We ran LAK on r2SCAN geometries on an O atom (bonded to 2 Ga and 1 Zn; 3.68 Å from the defect) at an O vacancy (charge +2; the missing O was bonded to 3 Ga; nearest metals Ga at 2.1 Å, Ga at 2.1 Å, Ga at 2.6 Å, Ga at 2.8 Å and Zn at 2.9 Å) in amorphous ternary oxide containing gallium and zinc in a mole ratio of 2 to 1 (remark: such values missed their lab check; a learned potential made the glass) and found that its ¹⁷O quadrupole coupling constant (C_Q) is -3.34 MHz.
We ran r2SCAN+rVV10 on an originally pristine β-phase Si3N4(10-10) surface that has adsorbed 0.8 HBr per square nanometer (1.32 nm² surface cell) (remark: a rebuilt layer, which a real surface needn't reach) and found that its average Bader charge on added Br atoms coordinated to 1 Si is -0.73 e and its average Br–Si bond length of added Br bonded to 1 Si is 2.204 Å.
We ran CCSD(T)//ωB97X-D3(BJ) on the gas-phase dissociative electron attachment e⁻ + Mo(allyl)2 → Mo(allyl)⁻ + allyl (remark: not checked against measurements; a ground state's spin is unsure) and found that its thermodynamic energy threshold E_thr at 0 K is 2.57 eV.
We ran HSE06 on r2SCAN geometries on the 24 Zn atoms in a-InGaZnO (In:Ga:Zn = 5:1:3) (melt-quench model no. 6, without defects) (remark: such values missed their lab check; a learned potential made the glass) and found that its ⁶⁷Zn C_Q magnitude averaged over all sites is 20.1 MHz, its ⟨abs(C_Q)⟩ of ⁶⁷Zn over the 16 sites with 4 Zn–O bonds each is 22.8 MHz and its ⟨abs(C_Q)⟩ of ⁶⁷Zn over the 8 sites with 5 Zn–O bonds each is 14.8 MHz.
When a surface Mo atom (bonded to 10 Mo, and to 4 C of the adsorbate; 0.2 Å above the adsorbate-free surface's top heavy atom) beside intact adsorbed CpH on bare Mo(110) (coverage 0.89 per nm²) is calculated with r2SCAN+rVV10, the minimum Mo–Mo bond length is 2.75 Å, the largest bond length d(Mo–Mo) is 3.22 Å, the minimum Mo–C bond distance to the adsorbed species is 2.24 Å and the maximum bond length r_max(Mo–C_ads) is 2.35 Å.
When a single W adatom on Cu(111) with 0.25 ML Zr substituted into the top layer is calculated with transition-state theory on RPBE with r2SCAN+rVV10's prefactor (remark: not checked against measurements; the adatom is metastable, as it's lower once it enters or rearranges the surface; the added element's arrangement is assumed; the prefactor is assumed, and may be tenfold off), the exchange rate per path with a surface atom at 25 °C is 11000 s⁻¹, the exchange rate per path with a surface atom at 100 °C is 440000 s⁻¹, the exchange rate per path with a surface atom at 250 °C is 3.1e+07 s⁻¹ and the exchange rate per path with a surface atom at 400 °C is 3.2e+08 s⁻¹.
We ran HSE06 on r2SCAN geometries on an In atom (bonded to 5 O; 3.63 Å from the defect) at an O vacancy with one H 3.2 Å away (charge -1; as H on metal; the missing O was bonded to 4 Zn; the metals nearest to the vacant site are Zn at 1.5 Å, Zn at 1.6 Å, Zn at 2.0 Å, Zn at 2.7 Å and Zn at 3.2 Å) in amorphous ternary oxide containing indium and zinc in a mole ratio of 1 to 3 (remark: such values missed their lab check, which had only other elements; a learned potential made the glass; it may ionize in a larger cell; metals trap two of the electrons, and in HSE06 such forms are almost never as stable as charge +1) and found that its ¹¹⁵In NQCC (C_Q) is -196 MHz.
We ran LC-ωPBE-D3(BJ)/SMD//B3LYP-D4 on the In–O bond-breaking reaction in the etching of In2O3 by aqueous HF2⁻ with NH4⁺, modeled by the In(OH)2(H2O)-OIn(OH)2(H2O) cluster (3 more waters included explicitly, 1 mol dm⁻³ etchant with its components already associated, metal first takes up the new ligand) (remark: this method missed its lab check; includes the metal's uptake of water; the metal may hold too few waters; forms with a further bridge, which can be much lower, were left out) and found that its Gibbs free energy of the product complex relative to the separated reactants at 25 °C is -55.1 kJ/mol.
When interstitial Co in diamond-cubic Ge (Fd-3m) (charge +1, 2 unpaired electrons, no free-carrier scattering, 1e20 defects/cm³) is calculated with PBEsol (partly with r2SCAN force constants) + T-matrix and Boltzmann transport (remark: the same calculation in r2SCAN missed its lab check on dopants that give free carriers; leaves out scattering by the defect's spin or reorientation; the host's gap nearly or wholly closes in this functional; sensitive to a small gap between the defect's levels), the lattice thermal conductivity (LTC) at T = 200 K is 48.9 W m⁻¹ K⁻¹, the lattice thermal conductivity (LTC) at T = 400 K is 25.8 W m⁻¹ K⁻¹ and the lattice thermal conductivity (LTC) at T = 600 K is 17.3 W m⁻¹ K⁻¹.
When a P-on-In antisite defect next to a P-on-In antisite defect in zinc blende indium(III) phosphide (charge state -2) is calculated with DFT-r2SCAN (remark: such values missed their lab check, which had only other elements; one k-point can split like atoms by about 0.3 eV), the initial-state In 3d BE shift vs. pristine bulk (one atom, 3.7 Å from defect center) is -0.50 eV, the initial-state In 3d BE shift vs. pristine bulk (one atom, 3.8 Å from defect center) is -0.06 eV, the initial-state In 3d BE shift vs. pristine bulk (one atom, 3.9 Å from defect center) is -0.61 eV, the initial-state P 2p BE shift vs. pristine bulk (one atom, 4.0 Å from defect center) is -0.93 eV, the initial-state P 2p BE shift vs. pristine bulk (one atom, 4.1 Å from defect center) is -0.90 eV and the mean initial-state In 3d binding energy shift from the pristine crystal for 2 atoms at 4.8 Å from the defect centre, 3rd highest in value of 3 inequivalent sets there is -0.36 eV.
We ran DFT-r2SCAN on a vacant S site in tungstenite (tungsten disulphide) (P6_3/mmc) (spin magnetic moments of 0 and 1 μB in charge states 0 and -1, respectively) (remark: such barriers missed their lab check, and real ones can be far lower) and found that its electron capture barrier from Marcus theory (initial charge state 0) is 0.03 eV and its Marcus barrier for hole capture in charge state -1 is 1.69 eV.
We ran DFT-r2SCAN on ZrO2:Sn (Pca2₁, Sn on 6.25% of cation sites) (film constrained in plane to the (111) net of the polar phase, biaxially strained by 0%, own lowest-energy orientation, alloy modeled by one Zr30Sn2O64 SQS) (remark: not checked against measurements) and found that its energy difference from the polar Pca2_1 film, E − E_film(Pca2_1) is 0.0 meV per formula unit.
We ran LAK on r2SCAN geometries on heavily beryllium-doped SiGe (F-43m, 1.5×10²¹ dopant atoms/cm³ on 6.25% of the germanium sites) (ordered alloy, neutral dopants in a periodic supercell, undoped r2SCAN lattice parameters, without SOC) (remark: not checked against measurements) and found that its ratio of free-hole concentration to dopant concentration is 2.
When a single W impurity atom in fluorosilicate glass (FSG) (SiOF) with 7% F (net charge +2, mean of per-cell minimum-energy sites) is calculated with DFT-r2SCAN (remark: this method missed its lab check; the glass is a bond-switching model), the d_NN of W is 2.16 Å.
We ran DFT-r2SCAN on O interstitial near the amorphous Al2O3/amorphous SiO2 interface (at a depth of 2.6 Å in amorphous Al2O3 from interface 1, first shell of 1 Al + 1 Si for defect charge +1 and 1 Al + 1 Si for -2) (remark: one site in one model; one charge is only metastable; the glass itself may hold the carrier; includes a wider rearrangement of the stack; the defect moves or rebonds away from this site; not converged with the cell's size; its depth differs with its charge; the same calculation in HSE06 missed its lab check) and found that its (+1/-1) charge transition level above the a-Al2O3 VBM is -0.02 eV and its (0/-1) charge transition level above the a-Al2O3 VBM is -0.27 eV.
When the band of the umbrella of CH3 bonded to Si (2 modes per cell) at the reacting site after the step SiMe2(NMe2)2 → SiMe2(NMe2)* + NMe2* on clean (-111) facet of m-HfO2 (cell area 1.3 nm²) is calculated with r2SCAN+rVV10 (remark: not checked against measurements; the product may have lower forms), the integrated IR absorption intensity per cell, polarised along the surface normal is 9.8 km/mol.
We ran LC-ωPBE-D3(BJ)/SMD//B3LYP-D4 on hydrolytic Sn–N bond scission by H2O in aqueous solution (oxidised tin nitride surface modelled as a SnF3-NHSn(OH)3 cluster) (hydrolysis in pure H₂O, 3 explicit waters in addition to the reactants) (remark: this method missed its lab check; includes the metal's uptake of water; the metal may hold too few waters; forms with a further bridge, which can be much lower, were left out) and found that its ΔG(separated reactants → reactant complex) at 25 °C is -181.0 kJ/mol, its Gibbs free energy of activation for Sn–N bond cleavage at 25 °C relative to the separated reactants is -89.5 kJ/mol and its Gibbs free energy of the product complex relative to the separated reactants at 25 °C is -181.0 kJ/mol.
We ran optB88-vdW//rev-vdW-DF2 on the surface reaction AlH(CH3)Cl_ads → AlHCl_ads + CH3_ads on NiAl(100), Al termination (remark: this method puts whole depositions too far uphill) and found that its reaction energy with each species adsorbed separately is -0.16 eV.
We ran DFT-HSE06 on interstitial H near the interface of pseudomorphic Ge on Si(001) (0.0 Å into the Si from interface 1, bonded to 1 Ge + 1 Si at charge +1, bonded to 1 Si at charge -1) (remark: one site in one model; a metastable level; this method missed its lab check) and found that its E(+1/0) − E_V, with E_V of Ge is 0.13 eV, its thermodynamic transition level (+1/0), energy below the conduction band minimum of Ge is 0.31 eV, its E(+1/0) − E_V, with E_V of Si is 1.09 eV and its thermodynamic transition level (+1/0), energy below the conduction band minimum of Si is 0.03 eV.
We ran r2SCAN+rVV10 on one V atom on free-standing monolayer 1T-TiS2 with one S vacancy in the upper face (at the transition state for passing through) and found that its z (mid-plane of the sheet = 0) is -0.32 Å, its Bader charge of V is 1.12 e, its atomic moment of vanadium by Hirshfeld analysis is 1.04 μ_B, its net spin magnetization is 2.99 μ_B, its closest V–S distance is 2.14 Å and its closest V–Ti distance is 2.53 Å.
When dissociation of adsorbed Al(N(CH3)2)(CH3O) into adsorbed Al(CH3O) and adsorbed N(CH3)2 on Al-terminated D023-ZrAl3(110) is calculated with r2SCAN+rVV10//rev-vdW-DF2 (remark: the same calculation in rev-vdW-DF2 missed its lab check), the E_a from the adsorbed reactant is 1.00 eV.
We ran r2SCAN molecular dynamics on the recoil ejection of Ga from the surface of pristine (10-10) facet of GaN (10.73 eV recoil of an Ga lying 0.26 Å below the topmost atom (3 Ga-N bonds to the surface) at 25° to the outward normal, random open azimuth, 0.99 nm² supercell, 0 K, one trajectory) and found that its Ga restoring force (t = 105.38 fs) is 0.99 eV/Å and its Ga restoring force (t = 130.64 fs) is 0.58 eV/Å.
When antimony volume diffusion in crystalline fcc rhodium is calculated with DFT-r2SCAN (remark: this method missed its lab check), the Sb–V pair migration energy (Rh sites) is 1.96 eV.
When CHC* dissociation to C2* and H* on the Al/Rh-terminated RhAl(110) surface at a preadsorbed Al coverage of 15.8 nm⁻² (surface cell area 1.01 nm²) is calculated with r2SCAN+rVV10//rev-vdW-DF2 (remark: not checked against measurements; the surface itself rearranges; an adsorbed state may be short-lived), the reaction energy with each species adsorbed separately is 0.67 eV.